DFT results

According to DD-r²SCANH with spin-orbit coupling, ZrLu2CaS6 in #12 has a calculated VBM–CBM gap of 2.83 eV. According to HSE06, FeAuSe2 in Pna21 has a calculated minimum direct energy gap of 1.41 eV and a calculated band gap in the presence of spin-orbit coupling of 1.37 eV. At the r2SCAN level, a (0001) slab of Hg4Sc7B12 in #187 shows a WF of 4.39 eV. According to r2SCAN, a (0 0 1) slab of GaCaGeN3 in #9 (remark: may be polar) has a surface formation energy of 1.89 J/m². At the r2SCAN level, AlGa6Zn3Ge3N13 in #173 shows a ρ of 5.87 g/cc, a ΔE vs. competing phases of 38 meV atom⁻¹ and an E_coh of 4.35 eV per atom. According to r²SCAN+D4, Hf4CuGe4Se12 in #160 has a ρ of 6.56 g/cc, a ΔE vs. competing phases of 66 meV atom⁻¹ and a DOS at the Fermi level of 0.20 per eV per atom. At the r2SCAN level, Nb6Y3C8 in #162 shows a maximum on-site magnetic moment of 0.11 Bohr magnetons, a net magnetization of 0.04 T and a magnitude of the spin polarization at the Fermi level of 8 %. At the r2SCAN level, Ag3Po in #59 shows a net spin moment of 0.00 μB/atom. According to the study of adsorption in HSE06+D4 (starting from r²SCAN+rVV10's structures), a (1 0 0) slab of ordered PdGa0.5Al0.5Ge2Ir2Te3 in #4 (slab: large) has a HSE06-D4 adsorption energy of CO of -0.72 eV. According to r²SCAN+U, MoLiO2 in #59 has a ΔE vs. competing phases of 30 meV atom⁻¹. At the r²SCAN+rVV10 level, a (0 0 1) slab of Hg3As4O12I2 in #15 shows an ionization potential (IP) of 6.84 eV. At the RPBE level, a (1 0 0) slab of manganotapiolite (manganese tantalate) shows a H adsorption energy (RPBE) of 0.72 eV. According to r²SCAN+rVV10, K2Zn3Te4 in Ibam has a ρ of 4.69 g/cc and an E_coh of 2.67 eV per atom. According to r2SCAN, a neutral Ir-site vacancy (V_{Ir}) in AlGa15Ir14Co in #160 has a vacancy-induced change in total magnetic moment of 0.09 Bohr magnetons. According to HSE06, aragonite (calcium carbonate) has a calculated minimum direct energy gap of 6.23 eV. According to HSE06 with spin-orbit coupling, Al5GaSb6 in #157 has a calculated VBM–CBM gap of 1.08 eV. At the HSE06 level, AlZn2CuS4 in #111 shows a net spin moment of 0.00 μB/atom. According to PBEsol, Ir3AlSi3 in P41 has a bulk modulus of 213 GPa. At the r2SCAN level, a (1 0 0) slab of Zr2CuS4 in #227 (terminated at a different atomic plane) shows a surface formation energy of 0.67 J/m². According to r2SCAN, Ti12Si17As7 in #38 has a shear modulus G of 105 GPa and an E-modulus of 251 GPa. According to DD-r²SCANH with spin-orbit coupling, MnHfO8As in #11 has a minimum direct energy gap less the fundamental gap with the dielectric-dependent hybrid DD-r²SCANH of 0.00 eV. At the r2SCAN level, V2In2O7 in #227 shows an E_f of -2.20 eV per atom. At the r2SCAN level, a (1 0 0) slab of OsNi11P4 in #1 (ISPIN = 1) shows a surface formation energy of 1.51 J/m². At the HSE06 level, Sn(SO4)2 (tin(IV) sulfate) in #14 (carriers: electrons) shows a smallest principal electron effective mass (HSE06) of 0.46 m0, a HSE06 electron effective mass along the heaviest direction of 0.98 m0, an assured electron DOS mass m_de calculated with the HSE06 hybrid functional of 0.59 m0, a HSE06 conduction-band complexity factor of 1.1, an assured electron complexity factor (HSE06) of 1.1 and a minimum vertical separation between the two lowest conduction bands near the CBM (HSE06) of 1.35 eV.